We ran r2SCAN on HSE06 geometries on interstitial H next to interstitial H in hexagonal La2O3 [P-3m1] (charge -1, spin 1/2, about C2 symmetry, nucleus: La with 7 O at 2.35 to 2.74 Å, 4.8 Å from the atom with the most spin, mean of 2 alike) (remark: this charge is never the stable one; the isotropic part lacks core polarization) and found that its isotropic HFCC for lanthanum-139 is 26.4 MHz and its ¹³⁹La dipolar hyperfine term A_dip (A∥ = A_iso + 2A_dip) is 3.94 MHz.